First-principles data

Crystal & Space group & Case & Theory & Remark & Result \\
\hline
TiCrIr6 & P-6m2, no. 187 & Ni_{Ir} defect (site 2 of 2), 1 in 18 & HSE06 & - & substitution energy 0.77 eV \\
anticotunnite dilithium oxide & - & - & LDA & - & calculated direct band gap 5.786 eV \\
CsSc3Cu2Te6 & C2/m, no. 12 & - & HSE06 & - & calculated largest spacing between adjacent energy levels near the Fermi level 0.755 eV; calculated energy gap between occupied and unoccupied states 0.755 eV \\
Mg6Pd2Cu & P-3m1, no. 164 & (11-20) surface, 4.6 Å film & HSE06 & - & average DOS within approximately ±0.2 eV of the Fermi level 0.454 states/eV per atom \\
Nb5Ir4Rh & P4/mmm, no. 123 & Pt_{Rh} defect, 1 in 4 & PBEsol & - & substitution energy -0.62 eV \\
Ag5Al7 & P2/m, no. 10 & Ag_{Al}^{×} defect (next to 2 Ag and 10 Al), 24-atom cell, Al-rich & r2SCAN & doubtful & ΔEf -0.01 eV \\
WAlN2 & P3m1, no. 156 & - & HSE06 & - & calculated VBM–CBM gap 0.00 eV \\
SrCuAs & I41md, no. 109 & Ag_{Sr} defect, 1 in 10 & PBEsol & - & average DOS within approximately ±0.4 eV of the Fermi level 0.281 states/eV per atom \\
Cs2Rh2NiS4 & Fmmm, no. 69 & (110) surface, 5.1 Å film & HSE03 & - & magnetic moment per atom 0.22 μ_B/atom \\
Hg2SiGeS2 & Pc, no. 7 & - & PBEsol & - & ρ_calc 7.290 g/cc; mean NN distance 2.551 Å; a 6.226 Å; unit cell dimension b 7.335 Å; c lattice constant 6.188 Å; lattice angle β of the conventional cell 114.1 ° \\
Sc5SbSe5 & - & (100) film, about 12 Å thick (on the ordered crystal's own axes) & PBEsol & - & average DOS within approximately ±0.2 eV of the Fermi level 0.503 states/eV per atom \\
Ta3NbMoS10 & Cm, no. 8 & Cl_{S} defect (site 7 of 10), 1 in 30 & r2SCAN+SOC & doubtful: the average over energy may be far from the value at the Fermi level itself, and can even change the other way & average DOS within approximately ±0.4 eV of the Fermi level 0.489 states/eV per atom \\
Cu2Al2Se3Te & C2, no. 5 & - & evGW@r2SCAN & - & calculated largest spacing between adjacent energy levels near the Fermi level 1.976 eV; calculated energy gap between occupied and unoccupied states 1.976 eV \\
Ti2MoAu & Fm-3m, no. 225 & - & PET-OMAD-S (machine-learned potential) & - & lowest Γ-point phonon frequency excluding acoustic modes (imaginary reported as negative) 155.3 cm⁻¹ \\
Ta3Nb2Mo2P7 & P3m1, no. 156 & V_{Mo}^{×} defect (site 1 of 2), 42-atom cell & PBEsol & - & average DOS within approximately ±0.4 eV of the Fermi level 0.360 states/eV per atom \\
CuAgGa4As2Te4 & C222, no. 21 & - & MS2 & doubtful: it includes the strain energy of another functional's geometry & E_form -0.25 eV per atom \\
SrAuSbTe3 & P21/m, no. 11 & (010) surface, 4.4 Å film & HSE06 & - & mean NN distance 2.816 Å; film thickness measured between the outermost atomic centers 3.888 Å; minimum distance between any two atoms 2.709 Å \\
YRuCo2Ga4 & R-3m, no. 166 & - & PBEsol & - & a 4.041 Å; c lattice constant 25.54 Å; ρ_calc 8.092 g/cc; mean NN distance 2.518 Å; minimum distance between any two atoms 2.442 Å \\
La2ScTiO6 & P21/c, no. 14 & (010) surface, 5.7 Å film & HSEsol & doubtful: this k-mesh is coarse for a metal & ionization potential 3.40 eV \\
KLiPdCl6 & P312, no. 149 & - & r2SCAN & - & atomic volume 26.8 Å³ per atom \\
tetragonal Pt3Al & P4/mbm, no. 127 & Si_{Pt} defect (site 3 of 3), 1 in 24 & r2SCAN & - & average DOS within approximately ±0.4 eV of the Fermi level 0.390 states/eV per atom \\
ordered In1.5Al0.5O3 & P-6m2, no. 187 & (11-20) surface, 6.8 Å film & r2SCAN+rVV10 & - & calculated VBM–CBM gap 1.59 eV \\
ordered Ga0.5Al0.5P & C2/m, no. 12 & (100) surface, 6.4 Å film & r2SCAN & - & surface energy σ 0.74 J/m^2 \\
Zr2InN & P63/mmc & Sn substituting for In, 1 in 8 & HSE06 & - & average DOS within approximately ±0.4 eV of the Fermi level 0.324 states/eV per atom \\